First-principles data

the transition state in the aqueous cleavage of the Cd-Se bond of Cd(OH)(H2O)2-SeH (a cluster model of CdSe) by H3PO4, 3 further explicit waters, etchant at 1 mol/L, direct path with no adduct; at this point: 2 Cd-O bonds form and Cd-Se breaks / ωB97M-V/SMD//B3LYP-D4 / Cd(central)–Se(leaving) Wiberg index: 0.08 / net atomic charge of the cadmium centre from intrinsic atomic orbitals: 1.57 e / partial charge on the leaving selenium from intrinsic atomic orbital analysis: -0.79 e